Calculated properties

SiO2 (amorphous, free surface OH: 1.4 nm⁻²), etch step (*O)SiF3 + HCl(g) → *OH + SiClF3(g) (HCl breaking the last Si-O back bond; once the site has reacted with 2 HF), at the silicon atom originally bound to fluorine at 1.56, 1.57 and 1.58 Å and to oxygen at 1.59 Å, with the 1.59 Å bond being cleaved, 1.45 nm² slab model | HSE06-D3(BJ)//r2SCAN+rVV10 with a ωB97M-V cluster correction (remark: r2SCAN+rVV10 missed its lab check on barriers; one patch of a glass that a learned potential made; one site of one small amorphous model; the surface is metastable, as it has a lower form) | activation barrier relative to the adsorbed reactants 1.39 eV | TS energy relative to isolated reactants 1.01 eV | backward activation energy Ea,b (adsorbed products as reference) 0.91 eV | overall activation energy (maximum energy rise from any state to any later state, desorption included) 1.39 eV
Si(100)-2×1 slab with the dangling bond of every dimer atom saturated by one H, reaction Si-H* + InCl3 → Si-InCl2* + HCl (ligand exchange on a hydrogen-ended surface), A_cell = 1.18 nm² | HSE06-D3(BJ)//r2SCAN+rVV10 with a ωB97M-V cluster correction (remark: not checked against measurements; a higher saddle may lie on the way; other bonds change too) | energy barrier relative to the adsorbed reactants 1.35 eV | TS energy relative to isolated reactants 0.54 eV | reverse energy barrier from the product state before desorption 1.00 eV | overall activation energy (maximum energy increase from any state to any later state, including desorption) 1.35 eV
Ge(100)-(2×1) slab fully H-capped at the dimers, one H per dimer atom, etch step (*Ge)2GeI2 + I(g) → (*Ge)GeI3 + *Ge• (I• breaking the Ge-Ge back bond; once the site has reacted with 1 HI), 1.28 nm² slab cell | RPBE//r2SCAN+rVV10 (remark: r2SCAN+rVV10 missed its lab check on barriers; a structure isn't fully relaxed; its electronic state is in doubt; semilocal DFT tends to lower or remove radicals' barriers; the saddle may be that of another motion) | activation barrier relative to the adsorbed state 0.04 eV | energy barrier for the back reaction 0.47 eV | highest overall barrier between any state and a later state on the energy profile 0.04 eV